Relaxed structures from a DFT study of Cu(iPr-amd) adsorbed on Al/Cu-terminated θ-CuAl2(101)

They can include metastable forms and reference structures, such as a clean host or a free molecule. Learned potentials proposed many of the starting structures, and made any amorphous part.

A slab (Al64C8Cu33H17N2), relaxed in rev-vdW-DF2 with the first 40 atoms held:
124
Lattice="14.366 0 0 -5.9777 13.0633 0 0 0 25" pbc="T T F"
Al 4.841 0.175 6
Al 9.481 1.808 6
Al -0.245 3.441 6
Al 4.395 5.074 6
Al 9.035 6.707 6
Al -0.691 8.339 6
Al 3.949 9.972 6
Al 8.589 11.605 6
Cu 0.677 1.055 6.348
Cu 5.317 2.688 6.348
Cu 9.958 4.321 6.348
Cu 0.232 5.954 6.348
Cu 4.872 7.587 6.348
Cu 9.512 9.22 6.348
Cu -0.214 10.852 6.348
Cu 4.426 12.485 6.348
Al 12.49 0.901 6.696
Al 2.764 2.534 6.696
Al 7.404 4.167 6.696
Al -2.322 5.8 6.696
Al 2.318 7.433 6.696
Al 6.958 9.066 6.696
Al -2.768 10.699 6.696
Al 1.872 12.332 6.696
Al 7.045 1.556 7.896
Al 11.685 3.189 7.896
Al 1.959 4.822 7.896
Al 6.599 6.455 7.896
Al -3.127 8.088 7.896
Al 1.513 9.721 7.896
Al 6.153 11.353 7.896
Al -3.573 12.986 7.896
Cu 4.492 1.402 8.244
Cu 9.132 3.035 8.244
Cu -0.594 4.668 8.244
Cu 4.046 6.301 8.244
Cu 8.686 7.934 8.244
Cu -1.04 9.567 8.244
Cu 3.6 11.2 8.244
Cu 8.24 12.833 8.244
Al 10.037 0.644 8.591
Al 0.307 2.274 8.585
Al 4.938 3.911 8.581
Al 9.567 5.554 8.611
Al -0.129 7.176 8.579
Al 4.505 8.799 8.602
Al 9.147 10.443 8.589
Al -0.583 12.071 8.589
Al 7.384 4.1 9.727
Al 6.931 9.054 9.727
Al 12.481 0.849 9.768
Al 2.74 2.476 9.766
Al -2.346 5.753 9.759
Al 2.298 7.376 9.766
Al -2.796 10.648 9.757
Al 1.855 12.283 9.762
Cu 3.63 0.087 10.144
Cu 8.276 1.726 10.148
Cu -1.458 3.36 10.141
Cu -1.881 8.259 10.133
Cu 2.735 9.898 10.14
Cu 7.404 11.527 10.146
Cu 3.183 4.993 10.155
Cu 7.82 6.669 10.226
Al 9.962 8.088 10.403
Al 5.73 1.485 10.499
Al 10.351 3.172 10.525
Al 0.629 4.781 10.5
Al 5.279 6.419 10.518
Al 0.196 9.691 10.5
Al 4.829 11.374 10.475
Al -4.9 12.955 10.517
Al 4.869 3.802 11.602
Al -0.209 7.117 11.635
Al 4.453 8.785 11.577
Al 9.956 0.598 11.669
Al 0.226 2.211 11.655
Al 9.538 5.504 11.686
Al -0.668 11.993 11.664
Al 9.028 10.393 11.77
Cu 7.43 0.316 12.036
Cu 12.067 1.983 12.033
Cu 2.337 3.6 12.036
Cu 7 5.154 11.964
Cu -2.72 6.889 12.04
Cu 1.912 8.504 12.026
Cu 6.491 10.199 11.996
Cu -3.204 11.786 12.032
Al 12.073 4.485 12.334
Al 2.238 6.095 12.344
Al -2.715 9.415 12.285
Al 2.753 1.214 12.358
Al 7.392 2.793 12.352
Al 6.961 7.83 12.424
Al 1.877 11 12.35
Al 6.518 12.666 12.362
Cu 9.471 8.046 12.833
H 4.835 6.752 13.597
N 6.717 7.23 14.225
C 5.323 6.848 14.588
H -2.598 7.472 14.608
H 5.817 4.732 14.718
N 8.936 7.721 14.719
H 4.67 8.914 14.781
H -3.693 9.888 14.902
H 4.122 5.125 15.087
C 7.713 7.392 15.126
C 5.164 5.46 15.223
H 3.469 7.707 15.296
C 4.542 7.955 15.306
H 11.012 6.106 15.455
C -3.124 7.179 15.529
C 9.971 7.998 15.746
C -4.118 9.5 15.84
H 9.321 10.059 16.04
H 5.379 5.428 16.299
H -2.437 7.334 16.375
H 4.844 8.097 16.352
C 7.427 7.214 16.604
H -3.401 9.707 16.649
H 9.587 7.685 16.724
H 6.386 6.968 16.789
H 8.045 6.409 17.027
H 7.652 8.14 17.152

A slab (Al64C8Cu33H17N2), relaxed in rev-vdW-DF2 with the first 40 atoms held:
124
Lattice="14.366 0 0 -5.9777 13.0633 0 0 0 25" pbc="T T F"
Al 4.841 0.175 6
Al 9.481 1.808 6
Al -0.245 3.441 6
Al 4.395 5.074 6
Al 9.035 6.707 6
Al -0.691 8.339 6
Al 3.949 9.972 6
Al 8.589 11.605 6
Cu 0.677 1.055 6.348
Cu 5.317 2.688 6.348
Cu 9.958 4.321 6.348
Cu 0.232 5.954 6.348
Cu 4.872 7.587 6.348
Cu 9.512 9.22 6.348
Cu -0.214 10.852 6.348
Cu 4.426 12.485 6.348
Al 12.49 0.901 6.696
Al 2.764 2.534 6.696
Al 7.404 4.167 6.696
Al -2.322 5.8 6.696
Al 2.318 7.433 6.696
Al 6.958 9.066 6.696
Al -2.768 10.699 6.696
Al 1.872 12.332 6.696
Al 7.045 1.556 7.896
Al 11.685 3.189 7.896
Al 1.959 4.822 7.896
Al 6.599 6.455 7.896
Al -3.127 8.088 7.896
Al 1.513 9.721 7.896
Al 6.153 11.353 7.896
Al -3.573 12.986 7.896
Cu 4.492 1.402 8.244
Cu 9.132 3.035 8.244
Cu -0.594 4.668 8.244
Cu 4.046 6.301 8.244
Cu 8.686 7.934 8.244
Cu -1.04 9.567 8.244
Cu 3.6 11.2 8.244
Cu 8.24 12.833 8.244
Al 10.037 0.641 8.589
Al 0.31 2.273 8.595
Al 4.948 3.907 8.583
Al 9.603 5.545 8.589
Al -0.17 7.186 8.606
Al 4.511 8.807 8.579
Al 9.143 10.433 8.601
Al -0.576 12.076 8.589
Al -2.795 10.69 9.714
Al 12.475 0.851 9.766
Al 2.757 2.478 9.77
Al 7.383 4.108 9.761
Al -2.335 5.753 9.808
Al 2.29 7.386 9.756
Al 6.937 9.008 9.767
Al 1.848 12.278 9.767
Cu 8.274 1.718 10.143
Cu -1.45 3.361 10.149
Cu 3.185 4.99 10.139
Cu 2.761 9.892 10.135
Cu 7.376 11.527 10.14
Cu 3.656 0.091 10.153
Cu 7.825 6.627 10.157
Cu -1.908 8.299 10.235
Al 0.244 9.727 10.373
Al 5.722 1.523 10.516
Al 10.383 3.106 10.49
Al 0.635 4.78 10.518
Al 5.265 6.413 10.497
Al 9.93 8.036 10.491
Al 4.838 11.319 10.502
Al -4.894 12.996 10.475
Al 9.53 5.426 11.563
Al -0.163 7.124 11.615
Al 4.418 8.748 11.641
Al 9.076 10.408 11.592
Al 9.955 0.562 11.659
Al 0.231 2.225 11.67
Al 4.87 3.841 11.654
Al -0.688 12.037 11.755
Cu 7.424 0.353 12.036
Cu 12.077 1.938 12.041
Cu 2.347 3.614 12.035
Cu 6.983 5.231 12.027
Cu 1.914 8.521 12.042
Cu 6.547 10.132 12.031
Cu -3.238 11.831 12.015
Cu -2.715 6.809 12.11
Al 2.355 6.117 12.328
Al 6.851 7.723 12.341
Al -2.812 9.463 12.347
Al 1.902 11.032 12.303
Al 2.77 1.235 12.364
Al 7.395 2.844 12.355
Al 12.025 4.405 12.364
Al 6.514 12.623 12.354
Cu -0.309 9.678 12.753
H 9.375 8.255 13.513
N -2.972 8.269 13.879
C 9.993 8.144 14.426
H 9.991 5.95 14.516
N -0.868 9.04 14.558
H 1.949 8.75 14.707
C -1.922 8.284 14.782
H -4.478 10.284 14.846
H 0.927 11.142 14.921
H 8.467 6.734 14.964
C 9.562 6.812 15.05
C 9.655 9.326 15.336
H 1.148 7.378 15.494
H -2.425 6.398 15.634
C 1.358 8.454 15.587
H 8.58 9.317 15.572
C 0.077 9.277 15.684
C 0.361 10.776 15.791
H -0.575 11.35 15.853
C -1.98 7.343 15.965
H 9.814 6.733 16.116
H -0.979 7.122 16.347
H -4.157 9.28 16.287
H 1.975 8.615 16.484
H -0.442 9.002 16.616
H 0.959 10.975 16.692
H -2.589 7.733 16.793

A slab (Al64C8Cu33H17N2), relaxed in rev-vdW-DF2 with the first 40 atoms held:
124
Lattice="14.366 0 0 -5.9777 13.0633 0 0 0 25" pbc="T T F"
Al 4.841 0.175 6
Al 9.481 1.808 6
Al -0.245 3.441 6
Al 4.395 5.074 6
Al 9.035 6.707 6
Al -0.691 8.339 6
Al 3.949 9.972 6
Al 8.589 11.605 6
Cu 0.677 1.055 6.348
Cu 5.317 2.688 6.348
Cu 9.958 4.321 6.348
Cu 0.232 5.954 6.348
Cu 4.872 7.587 6.348
Cu 9.512 9.22 6.348
Cu -0.214 10.852 6.348
Cu 4.426 12.485 6.348
Al 12.49 0.901 6.696
Al 2.764 2.534 6.696
Al 7.404 4.167 6.696
Al -2.322 5.8 6.696
Al 2.318 7.433 6.696
Al 6.958 9.066 6.696
Al -2.768 10.699 6.696
Al 1.872 12.332 6.696
Al 7.045 1.556 7.896
Al 11.685 3.189 7.896
Al 1.959 4.822 7.896
Al 6.599 6.455 7.896
Al -3.127 8.088 7.896
Al 1.513 9.721 7.896
Al 6.153 11.353 7.896
Al -3.573 12.986 7.896
Cu 4.492 1.402 8.244
Cu 9.132 3.035 8.244
Cu -0.594 4.668 8.244
Cu 4.046 6.301 8.244
Cu 8.686 7.934 8.244
Cu -1.04 9.567 8.244
Cu 3.6 11.2 8.244
Cu 8.24 12.833 8.244
Al 10.034 0.641 8.589
Al 0.311 2.277 8.591
Al 4.947 3.907 8.584
Al 9.578 5.544 8.581
Al -0.159 7.187 8.611
Al 4.511 8.809 8.579
Al 9.145 10.432 8.602
Al -0.579 12.076 8.589
Al -2.342 5.733 9.728
Al -2.795 10.687 9.727
Al 12.472 0.853 9.762
Al 2.755 2.482 9.768
Al 7.38 4.108 9.766
Al 2.294 7.386 9.758
Al 6.938 9.009 9.766
Al 1.844 12.28 9.758
Cu 3.656 0.096 10.146
Cu 8.27 1.719 10.145
Cu -1.45 3.359 10.148
Cu 3.183 4.992 10.14
Cu 2.759 9.892 10.133
Cu 7.375 11.531 10.14
Cu 7.823 6.626 10.155
Cu -1.905 8.301 10.226
Al 0.236 9.72 10.403
Al 5.717 1.523 10.517
Al 10.37 3.119 10.499
Al 0.625 4.803 10.524
Al 5.269 6.413 10.5
Al 9.92 8.051 10.518
Al 4.836 11.324 10.5
Al -4.897 13.007 10.474
Al 9.509 5.435 11.603
Al 4.432 8.749 11.633
Al 9.093 10.418 11.575
Al 9.949 0.563 11.664
Al 0.229 2.231 11.67
Al 4.867 3.843 11.655
Al -0.187 7.135 11.684
Al -0.699 12.023 11.772
Cu 7.413 0.355 12.033
Cu 12.07 1.949 12.037
Cu 2.341 3.615 12.033
Cu 6.978 5.233 12.036
Cu -2.726 6.787 11.965
Cu 1.921 8.52 12.038
Cu 6.552 10.136 12.026
Cu -3.236 11.832 11.995
Al 2.348 6.117 12.332
Al 6.879 7.728 12.344
Al 1.924 11.046 12.287
Al 2.77 1.235 12.362
Al 7.393 2.846 12.358
Al 12.031 4.426 12.353
Al -2.764 9.464 12.423
Al 6.517 12.633 12.35
Cu -0.254 9.672 12.832
H 9.473 8.388 13.597
N -3.011 8.869 14.225
C 9.96 8.491 14.588
H 2.045 9.059 14.594
H 10.446 6.375 14.728
N -0.786 9.338 14.717
H 9.31 10.56 14.767
H 0.975 11.481 14.919
H 8.756 6.777 15.106
C -2.013 9.023 15.125
C 9.799 7.108 15.232
H 8.104 9.359 15.282
C 9.178 9.604 15.296
H 1.271 7.689 15.418
C 1.515 8.758 15.51
C 0.256 9.589 15.743
C 0.552 11.086 15.856
H -0.366 11.655 16.07
H 10.022 7.083 16.307
H 9.474 9.753 16.343
H 2.205 8.889 16.358
C -2.301 8.856 16.604
H -0.128 9.267 16.719
H 1.277 11.274 16.662
H -3.35 8.648 16.791
H -1.713 8.028 17.026
H -2.041 9.773 17.151

A slab (Al64C8Cu33H17N2), relaxed in rev-vdW-DF2 with the first 40 atoms held:
124
Lattice="14.366 0 0 -5.9777 13.0633 0 0 0 25" pbc="T T F"
Al 4.841 0.175 6
Al 9.481 1.808 6
Al -0.245 3.441 6
Al 4.395 5.074 6
Al 9.035 6.707 6
Al -0.691 8.339 6
Al 3.949 9.972 6
Al 8.589 11.605 6
Cu 0.677 1.055 6.348
Cu 5.317 2.688 6.348
Cu 9.958 4.321 6.348
Cu 0.232 5.954 6.348
Cu 4.872 7.587 6.348
Cu 9.512 9.22 6.348
Cu -0.214 10.852 6.348
Cu 4.426 12.485 6.348
Al 12.49 0.901 6.696
Al 2.764 2.534 6.696
Al 7.404 4.167 6.696
Al -2.322 5.8 6.696
Al 2.318 7.433 6.696
Al 6.958 9.066 6.696
Al -2.768 10.699 6.696
Al 1.872 12.332 6.696
Al 7.045 1.556 7.896
Al 11.685 3.189 7.896
Al 1.959 4.822 7.896
Al 6.599 6.455 7.896
Al -3.127 8.088 7.896
Al 1.513 9.721 7.896
Al 6.153 11.353 7.896
Al -3.573 12.986 7.896
Cu 4.492 1.402 8.244
Cu 9.132 3.035 8.244
Cu -0.594 4.668 8.244
Cu 4.046 6.301 8.244
Cu 8.686 7.934 8.244
Cu -1.04 9.567 8.244
Cu 3.6 11.2 8.244
Cu 8.24 12.833 8.244
Al 10.036 0.646 8.581
Al 0.311 2.276 8.593
Al 4.947 3.907 8.589
Al 9.582 5.542 8.578
Al -0.137 7.175 8.589
Al 4.487 8.819 8.594
Al 9.134 10.437 8.582
Al -0.565 12.061 8.624
Al -2.347 5.734 9.748
Al 2.306 7.372 9.745
Al -2.816 10.665 9.717
Al 12.473 0.859 9.754
Al 2.752 2.476 9.766
Al 7.386 4.118 9.766
Al 6.935 9.016 9.754
Al 1.87 12.295 9.771
Cu 8.275 1.737 10.134
Cu -1.45 3.363 10.149
Cu 3.184 4.986 10.144
Cu 7.824 6.626 10.149
Cu -1.911 8.245 10.113
Cu 7.391 11.524 10.14
Cu 3.652 0.086 10.154
Cu 2.745 9.933 10.233
Al 0.216 9.698 10.418
Al 5.726 1.541 10.495
Al 10.363 3.159 10.505
Al 0.633 4.786 10.514
Al 5.278 6.398 10.508
Al 9.9 8.059 10.499
Al 4.845 11.336 10.508
Al -4.902 12.979 10.491
Al 9.963 0.589 11.633
Al 4.463 8.727 11.585
Al 0.23 2.215 11.664
Al 4.868 3.846 11.663
Al 9.498 5.467 11.652
Al -0.232 7.111 11.66
Al 9.076 10.395 11.666
Al -0.661 12.056 11.746
Cu 7.424 0.374 12
Cu 12.067 1.984 12.034
Cu 2.34 3.6 12.034
Cu 6.981 5.239 12.04
Cu -2.768 6.862 11.991
Cu 1.891 8.451 11.99
Cu 6.562 10.145 12.029
Cu -3.222 11.812 12.018
Al -2.761 9.423 12.232
Al 6.956 7.747 12.345
Al 6.565 12.667 12.319
Al 2.773 1.226 12.353
Al 7.401 2.851 12.358
Al 12.033 4.482 12.353
Al 2.31 6.079 12.357
Al 1.883 11.068 12.459
Cu -0.265 9.74 12.832
H 4.16 11.203 13.636
N 2.282 10.71 14.286
H -1.843 7.842 14.504
C 3.683 11.071 14.632
H 9.217 0.132 14.795
H 4.29 8.987 14.788
N 0.217 9.747 14.757
H -2.47 10.392 14.944
C 1.375 10.244 15.176
H 5.561 10.162 15.188
H -0.414 7.179 15.33
C 4.486 9.946 15.292
C 3.838 12.434 15.319
H 4.894 12.744 15.278
C -1.261 7.874 15.438
C -0.773 9.285 15.755
C -1.922 10.286 15.892
H -1.912 7.51 16.248
H -1.547 11.283 16.17
H 4.271 9.823 16.362
H 3.534 12.432 16.375
H -0.282 9.215 16.735
H -2.633 9.951 16.663
C 1.673 10.32 16.66
H 2.599 10.852 16.86
H 1.754 9.315 17.1
H 0.864 10.852 17.18
